Simulation summary

A hafnium–oxygen divacancy in ferroelectric orthorhombic hafnia (charge -1, spin 1/2, on the O site with 3 Hf at a mean 2.10 Å, about C1 symmetry, nucleus: Hf with 7 O at 2.06 to 2.25 Å, 3.79 Å from the atom with the most spin) was studied in r2SCAN on HSE06 geometries (remark: this charge is never the stable one; the electron may be partly the host's own; the isotropic part lacks core polarization), where its ¹⁷⁷Hf Fermi contact hyperfine interaction equals -7.33 MHz and its dipolar ¹⁷⁷Hf hyperfine coupling constant T (A∥ = a_iso + 2T) equals 1.16 MHz.